{"compound": "CH2 on the bare molybdenum (110) surface", "system": "associative (non-dissociative) adsorption at 0.89 nm⁻²", "method": "r2SCAN+rVV10", "remark": "this method missed its lab check", "E_ads (negative for stable adsorption) [eV]": -4.81}